Q: What does PBEsol give for Zn4S3Se [P3m1]?
A: The elastic stiffness constant C33 is 143.0 GPa, the elastic stiffness constant C44 is 26.95 GPa, the Poisson's ratio (Voigt–Reuss–Hill average) is 0.310, the longitudinal wave speed cL in a polycrystal is 5.093 km s⁻¹, the polycrystalline shear wave velocity is 2.671 km s⁻¹ and the elastic Debye temperature θD is 327.8 K.

Q: What does PBE give for FeSi-type ruthenium monosilicide (at 1.5 GPa) (remark: without LO-TO splitting)?
A: The highest-frequency Γ mode without LO–TO splitting is 436 cm^-1.

Q: What does PET-MAD-S 1.6 (machine-learned potential) give for Ga3SbN4 [P3m1]?
A: The formation energy per atom is -0.21 eV/atom.

Task: estimate the PBE result for Ag6ZnSi [Pmm2] (remark: without LO-TO splitting).
Answer: highest-frequency Γ mode without LO–TO splitting 233 cm^-1

Q: What does PBEsol give for Ti4Co7Ge3Si3 [R3m] (at 8 GPa)?
A: The average volume per atom is 11.9 A^3/atom.

Q: What does PBEsol+D3(BJ) give for InGa7PAs7 [Cm]?
A: The calculated VBM–CBM gap is 0.00 eV.

Task: estimate the PBE result for CrMoN2 [P4/mmm] (remark: doubtful; without LO-TO splitting).
Answer: highest-frequency Γ mode without LO–TO splitting 479 cm^-1

Q: What does Stillinger-Weber (force field) give for Cd3Zn3Se2Te4 [P3m1] (+1% uniaxial strain along [1-100])?
A: The strain energy Es is 0.546 meV per atom and the applied uniaxial stress (σ > 0 for tension) is 0.610 GPa.

Task: estimate the PBE+D3(BJ) result for AlB3N4 [Imm2] (at 1.5 GPa).
Answer: average volume per atom 9.5 A^3/atom

Q: What does r2SCAN+rVV10 give for Mn2FePd9 [P4/mmm]?
A: The largest atomic spin magnetic moment is 4.150 Bohr magnetons.

Q: What does PW91 give for InAlN2 [P3m1] (remark: doubtful: it includes the strain energy of another functional's geometry)?
A: The formation energy per atom is -0.58 eV/atom.

Task: estimate the r2SCAN+D3(BJ) result for Mo3ReS4Se4 [Pm] (-2.4% biaxial strain in the (001) plane).
Answer: calculated VBM–CBM gap 0.00 eV

Q: What does LDA give for a nanosheet of TiVTe4?
A: The calculated VBM–CBM gap is 0.00 eV.

Q: What does PW91 give for a nanosheet of W2S3Se (+1% biaxial strain in its plane)?
A: The average electron effective mass is 0.31 m_0.

Task: estimate the PBE result for NaAg4Br5 [C2/m].
Answer: average volume per atom 25.3 A^3/atom

Task: estimate the GFN1-xTB (tight binding) result for IrNi3Si8 [Cmmm].
Answer: average volume per atom 15.4 A^3/atom

Task: estimate the LDA result for CoPd3SiGe3 [Pm].
Answer: N(E) within ~0.2 eV of EF 0.294 states/eV per atom

Q: What does LDA give for SnPtTe4 [P2/m] (-2% biaxial strain in the (010) plane) (remark: doubtful)?
A: The N(E) within ~0.2 eV of EF is 0.392 states/eV per atom.

Q: What does PBEsol give for CoNi3Si8 [Cmmm] (+4.5% shear strain between [100] and [001])?
A: The N(E) within ~0.4 eV of EF is 0.198 states/eV per atom, the strain energy Es is 3.974 meV per atom and the shear stress τ is 2.114 GPa.

Task: estimate the PBEsol result for SiGe3O8 [Immm] (at 1.5 GPa).
Answer: a 5.669 Å, cell length b 6.151 Å, unit-cell parameter c 6.172 Å, density 5.771 g/cm^3, average nearest-neighbour interatomic distance 1.828 Å and shortest O nearest-neighbour distance 1.786 Å

Q: What does PBEsol give for L12 NaPb3 (remark: doubtful)?
A: The N(E) within ~0.2 eV of EF is 0.505 states/eV per atom and the ⟨vF⟩ is 5.997 10⁵ m/s.

Task: estimate the PBE0@PBE result for Cd2ZnCl6 [P-3m1] (+4.5% uniaxial strain along [11-20]).
Answer: calculated VBM–CBM gap 5.66 eV

Task: estimate the PBE0@PBE result for a nanosheet of MoSSe (remark: doubtful).
Answer: IP 6.56 eV

Q: What does HSE06@PBE give for CaMgZn4As4 [P2/m] (+2.25% shear strain between [100] and [010])?
A: The calculated VBM–CBM gap is 0.77 eV.